Simulation summary

(0001)-oriented β-Si3N4 capped with F and NH at respective areal densities of 6.0 and 6.0 per nm², etch step (*N)2SiF2 + FNO(g) → (*N)SiF3 + *N(NO) (FNO breaking the Si-N back bond; once the site has reacted with 1 HF; the site also has a dative bond to *NH2), supercell cross-section 1.50 nm² / transition-state theory on HSE06-D3(BJ)//r2SCAN+rVV10 (remark: r2SCAN+rVV10 missed its lab check on barriers; a lower path may exist) / base-10 logarithm of the reaction rate in s⁻¹ per unoccupied site, starting from the gaseous reactant at 1 Torr and 25 °C: -6.9 / base-10 logarithm of the reaction rate in s⁻¹ per unoccupied site, starting from the gaseous reactant at 1 Torr and 250 °C: -3.6 / base-10 logarithm of the reaction rate in s⁻¹ per unoccupied site, starting from the gaseous reactant at 1 Torr and 600 °C: -1.7 / log10 of the rate constant in s⁻¹ for reaction from the adsorbed state at 25 °C: 0.2 / log10 of the rate constant in s⁻¹ for reaction from the adsorbed state at 250 °C: 4.6
α-cristobalite SiO2(101) with 4.9 single silanols per nm², reaction O-SiH3* + H2Se → O-SiH2(SeH)* + H2 (co-reactant's ligand exchange; following O-H* + SiH3(NiPr2) → O-SiH3* + HNiPr2; the grafted Si is bonded to one O of the surface), 1.63 nm² cell / transition-state theory on HSE06-D3(BJ)//r2SCAN+rVV10 (remark: r2SCAN+rVV10 missed its lab check on barriers) / base-10 logarithm of the forward reaction rate (s⁻¹ per vacant site) for the gaseous reactant at 1 Torr and 100 °C: -15.7 / base-10 logarithm of the forward reaction rate (s⁻¹ per vacant site) for the gaseous reactant at 1 Torr and 200 °C: -12.1 / base-10 logarithm of the forward reaction rate (s⁻¹ per vacant site) for the gaseous reactant at 1 Torr and 300 °C: -9.8 / base-10 logarithm of the forward reaction rate (s⁻¹ per vacant site) for the gaseous reactant at 1 Torr and 400 °C: -8.1 / log10 of the rate constant (s⁻¹) for reaction from the adsorbed state at 100 °C: -11.7 / log10 of the rate constant (s⁻¹) for reaction from the adsorbed state at 200 °C: -7.0